First-principles data

When Cl on the Ni site at the (111) twin boundary in MnP-type NiSi (0.88 solute atoms per nm²) is calculated with PBEsol + Landauer transport (remark: the same calculation in r2SCAN missed its lab check on pure metals' clean boundaries; may not be converged), the excess specific resistance relative to the clean boundary is 0.050 fΩ m², the areal resistance is 1.52 fΩ m², the electron reflection coefficient R (mean) is 48.6 % and the Landauer conductance per unit area is 0.3197 ×10¹⁵ S/m².
We ran r²SCAN+rVV10 on the reaction La-O + H2O → La-OH + H-O of one molecule with one La-O bond in LaAlO₃ (amorphous) (at one 2.5 Å bond picked for a low transition state, with the attacked La bonded to 6 O, and the leaving O to 1 Al and 3 La at angles of 91°, 111° and 141° to the bond) (remark: this method missed its lab check on reaction energies; a learned potential made the glass; other bonds change too; the search is unsure in glasses with a metal; the attacked bond doesn't fully break) and found that its ΔG of reaction at 25 °C, 1 bar per gas is -0.86 eV, its ΔG of reaction at 400 °C, 1 bar per gas is -0.25 eV and its ΔG of reaction at 900 °C, 1 bar per gas is 0.52 eV.